Computed values

amorphous InGaZnO₄ cooled from the melt at 270 K/ps, Zn atom (with a share of the trapped electrons; neighbours O at 1.98, 2.05 and 2.23 Å; nearest metal In at 2.66 Å; 1.99 Å from the defect) at an O vacancy holding one H (charge -1; as H on metal; the missing O was bonded to 2 In, 1 Ga and 1 Zn; nearest metals In at 1.9 Å, Ga at 1.9 Å, Zn at 2.0 Å, In at 2.7 Å and Ga at 3.6 Å)
functional: HSE06 on r2SCAN geometries
remark: such values missed their lab check; a learned potential made the glass; it may ionize in a larger cell; metals trap two of the electrons, and in HSE06 such forms are almost never as stable as charge +1
⁶⁷Zn quadrupole coupling constant (C_Q): 16.5 MHz
electric-field-gradient (EFG) asymmetry η: 0.65